ordered Zr₀.₅Ti₀.₅N (space group R3̄m), (0001) face, half a layer of Ti termination above N | r2SCAN | work function 3.7 eV
La₂MgCu₂ (space group P4/mbm) | r2SCAN | formation enthalpy -0.2 eV atom⁻¹
LiYbO2 (space group I41/amd), (103) surface, ending in Li over O and O | r2SCAN | Δz of surface Li (positive away from the slab center) -0.48 Å
Ba₂ZnSi₂O₇ (space group C2/c), (001) face, half a layer of ZnO termination above O, from the bulk band edges | HSE06 | ionization energy 7.8 eV
Ba₃Si₆O₁₂N₂ (space group P3̄), (112̄1) face, N termination above SiO, from the bulk band edges | r2SCAN | conduction band minimum below the vacuum level 1.5 eV
TlCu₆S₄ (space group I4/mmm), (102) face, half a layer of Cu termination above S | r2SCAN | mean in-plane tensile surface stress 0.2 N/m
SrCuScSe₂S (space group Cmcm), substitutional F on the Se site, under the most favorable growth conditions for the defect | r2SCAN with HSE06 band edges | formation energy (EF = Eg/2) 1.49 eV
orthorhombic LaInO₃, In vacancy | r2SCAN with HSE06 band edges | (3+/2+) triple donor level above the valence band 0.46 eV | (3+/2+) triple donor level below the conduction band 3.85 eV | (2+/+) double donor level above the valence band 0.67 eV | (2+/+) double donor level below the conduction band 3.63 eV | (+/2-) transition level above the valence band 1.13 eV | (+/2-) transition level below the conduction band 3.17 eV
Na2Te (space group Fm-3m), (110) surface, ending in half a plane of Na2Te over Na2Te | r2SCAN+rVV10 | Δz of surface Te (positive away from the slab center) -0.03 Å | Δz of surface Na (positive away from the slab center) -0.08 Å
AgPdRhO₄ (space group Imma), (110) face, half a layer of Ag termination above 2 O, from the bulk band edges | HSE06 | ionization energy 5.8 eV
CuBSe₂ (space group Pna2₁), substitutional Br on the Se site, 4a site at x = 0.06, y = 0.6, z = 0.66, growth conditions giving the lowest defect formation energy | r2SCAN with HSE06 band edges | defect formation energy of the +1 charge state for EF at the valence band edge 1.34 eV | defect formation energy of the 0 charge state for EF at the valence band edge 2.70 eV | defect formation energy of the -1 charge state for EF at the valence band edge 4.57 eV
monoclinic Y₂MoO₆, (100) face, O termination above O and Y, from the bulk band edges | HSE06 | ionization energy 6.9 eV